Calculated properties

Within PBEsol, a neutral platinum antisite on the iridium site (Pt_Ir) (site 3 of 3) in Mo2Ir5Pt in No. 38 (32-atom supercell, referenced to the pure elements) is found to have an energy of formation of 0.2 eV.
A neutral lanthanum vacancy (V_La) in CaLaIr in No. 62 (24-atom supercell, referenced to the pure elements) was studied in r2SCAN, where its energy of formation equals 2.6 eV.
Within r2SCAN+D3(BJ)-ATM, a neutral tellurium interstitial (Te_i) in MgCd3Se2Te2 in No. 156 (48-atom supercell, referenced to the pure elements) is found to have an energy of formation of 1.4 eV.
Within HSE06, a neutral Si vacancy in Sr2SiS4 in Ama2 (28-atom cell, from the pure elements) is found to have an energy of formation of 4.9 eV.